First-principles data

At the r²SCAN+rVV10 shifted to the HSE06 gap level, Ba3 Ga2 Se6 (space group C2/c) shows an absorption threshold for vertical transitions at α = 1 μm⁻¹ of 3.32 eV, a calculated offset of the absorption onset above the band gap of 0.38 eV, an absorption threshold for vertical transitions at α = 10 μm⁻¹ of 3.67 eV, an α_direct at λ = 589 nm of 0.00 per μm and an ideal solar cell efficiency η (thickness L = 0.5 μm, direct absorption) of 2.2 %.
At the r²SCAN+rVV10 shifted to the HSE06 gap level, I4 In1 Rb1 (space group R3c) shows an absorption threshold for vertical transitions at α = 1 μm⁻¹ of 3.48 eV, a calculated offset of the absorption onset above the band gap of 0.01 eV, an absorption threshold for vertical transitions at α = 10 μm⁻¹ of 3.70 eV, an α_direct at λ = 589 nm of 0.00 per μm and an ideal solar cell efficiency η (thickness L = 0.5 μm, direct absorption) of 1.3 %.
According to r²SCAN+U shifted to the HSE06 gap, Ce1 I6 K1 Na2 (space group R3) has an absorption threshold for vertical transitions at α = 1 μm⁻¹ of 4.91 eV, a calculated offset of the absorption onset above the band gap of 0.60 eV, an absorption threshold for vertical transitions at α = 10 μm⁻¹ of 5.82 eV, an α_direct at λ = 589 nm of 0.00 per μm and an ideal solar cell efficiency η (thickness L = 0.5 μm, direct absorption) of 0.0 %.
According to r²SCAN+U shifted to the HSE06 gap, Cl2 F2 Fe1 Rb2 (space group C2/m) has an absorption threshold for vertical transitions at α = 1 μm⁻¹ of 4.59 eV, a calculated offset of the absorption onset above the band gap of 0.40 eV, an absorption threshold for vertical transitions at α = 10 μm⁻¹ of 6.44 eV, an α_direct at λ = 589 nm of 0.00 per μm and an ideal solar cell efficiency η (thickness L = 0.5 μm, direct absorption) of 0.0 %.
According to r²SCAN shifted to the HSE06 gap + spin-orbit coupling, TlAuCl2 (space group R-3m) has an absorption threshold for vertical transitions at α = 1 μm⁻¹ of 3.43 eV, a calculated offset of the absorption onset above the band gap of 0.47 eV, an absorption threshold for vertical transitions at α = 10 μm⁻¹ of 3.59 eV, an α_direct at λ = 589 nm of 0.00 per μm and an ideal solar cell efficiency η (thickness L = 0.5 μm, direct absorption) of 1.3 %.
At the r²SCAN shifted to the HSE06 gap level, baddeleyite-type ScOF shows an absorption threshold for vertical transitions at α = 1 μm⁻¹ of 6.54 eV, a calculated offset of the absorption onset above the band gap of 0.14 eV, an absorption threshold for vertical transitions at α = 10 μm⁻¹ of 6.63 eV, an α_direct at λ = 589 nm of 0.00 per μm and an ideal solar cell efficiency η (thickness L = 0.5 μm, direct absorption) of 0.0 %.
At the r²SCAN+rVV10 shifted to the HSE06 gap level, C₁₃H₁₃FO₄ (space group P2₁) shows an absorption threshold for vertical transitions at α = 1 μm⁻¹ of 5.63 eV, a calculated offset of the absorption onset above the band gap of 0.01 eV, an absorption threshold for vertical transitions at α = 10 μm⁻¹ of 6.08 eV, an α_direct at λ = 589 nm of 0.00 per μm and an ideal solar cell efficiency η (thickness L = 0.5 μm, direct absorption) of 0.0 %.
At the r²SCAN+U shifted to the HSE06 gap level, Br6 Ce1 In1 Mg1 (space group P3̄1c) shows an absorption threshold for vertical transitions at α = 1 μm⁻¹ of 4.23 eV, a calculated offset of the absorption onset above the band gap of 0.39 eV, an absorption threshold for vertical transitions at α = 10 μm⁻¹ of 5.58 eV, an α_direct at λ = 589 nm of 0.00 per μm and an ideal solar cell efficiency η (thickness L = 0.5 μm, direct absorption) of 0.0 %.
At the r²SCAN shifted to the HSE06 gap level, As2 Ge1 O7 (space group P1̄) shows an absorption threshold for vertical transitions at α = 1 μm⁻¹ of 5.47 eV, a calculated offset of the absorption onset above the band gap of 0.72 eV, an absorption threshold for vertical transitions at α = 10 μm⁻¹ of 6.05 eV, an α_direct at λ = 589 nm of 0.00 per μm and an ideal solar cell efficiency η (thickness L = 0.5 μm, direct absorption) of 0.0 %.
At the r²SCAN+rVV10 shifted to the HSE06 gap level, RbHIBr (space group Pm) shows an absorption threshold for vertical transitions at α = 1 μm⁻¹ of 5.04 eV, a calculated offset of the absorption onset above the band gap of 0.20 eV, an absorption threshold for vertical transitions at α = 10 μm⁻¹ of 5.17 eV, an α_direct at λ = 589 nm of 0.00 per μm and an ideal solar cell efficiency η (thickness L = 0.5 μm, direct absorption) of 0.0 %.
At the r²SCAN shifted to the HSE06 gap level, La2 O5 Pt2 (space group P4₂/m) shows an absorption threshold for vertical transitions at α = 1 μm⁻¹ of 3.47 eV, a calculated offset of the absorption onset above the band gap of 0.22 eV, an absorption threshold for vertical transitions at α = 10 μm⁻¹ of 3.60 eV, an α_direct at λ = 589 nm of 0.00 per μm and an ideal solar cell efficiency η (thickness L = 0.5 μm, direct absorption) of 1.5 %.
According to r²SCAN+rVV10 shifted to the HSE06 gap, Al1 La3 S6 (space group Cmc2₁) has an absorption threshold for vertical transitions at α = 1 μm⁻¹ of 3.37 eV, a calculated offset of the absorption onset above the band gap of 0.31 eV, an absorption threshold for vertical transitions at α = 10 μm⁻¹ of 3.96 eV, an α_direct at λ = 589 nm of 0.00 per μm and an ideal solar cell efficiency η (thickness L = 0.5 μm, direct absorption) of 2.1 %.
According to r²SCAN shifted to the HSE06 gap, O7 Sb1 Sm3 (space group Cmcm) (remark: 4f levels left out) has an absorption threshold for vertical transitions at α = 1 μm⁻¹ of 5.09 eV, a calculated offset of the absorption onset above the band gap of 0.54 eV, an absorption threshold for vertical transitions at α = 10 μm⁻¹ of 5.82 eV, an α_direct at λ = 589 nm of 0.00 per μm and an ideal solar cell efficiency η (thickness L = 0.5 μm, direct absorption) of 0.0 %.
According to r²SCAN shifted to the HSE06 gap, Cl6 Li5 Na1 (space group C2/m) has an absorption threshold for vertical transitions at α = 1 μm⁻¹ of 7.46 eV, a calculated offset of the absorption onset above the band gap of 0.01 eV, an absorption threshold for vertical transitions at α = 10 μm⁻¹ of 8.01 eV, an α_direct at λ = 589 nm of 0.00 per μm and an ideal solar cell efficiency η (thickness L = 0.5 μm, direct absorption) of 0.0 %.
At the r²SCAN+rVV10 shifted to the HSE06 gap level, Ag2 K2 S4 Zr1 (space group C222) shows an absorption threshold for vertical transitions at α = 1 μm⁻¹ of 3.32 eV, a calculated offset of the absorption onset above the band gap of 0.47 eV, an absorption threshold for vertical transitions at α = 10 μm⁻¹ of 3.79 eV, an α_direct at λ = 589 nm of 0.00 per μm and an ideal solar cell efficiency η (thickness L = 0.5 μm, direct absorption) of 1.7 %.
According to r²SCAN shifted to the HSE06 gap, Au3 Cs2 F12 Li1 (space group R3̄) has an absorption threshold for vertical transitions at α = 1 μm⁻¹ of 4.69 eV, a calculated offset of the absorption onset above the band gap of 0.10 eV, an absorption threshold for vertical transitions at α = 10 μm⁻¹ of 6.59 eV, an α_direct at λ = 589 nm of 0.00 per μm and an ideal solar cell efficiency η (thickness L = 0.5 μm, direct absorption) of 0.0 %.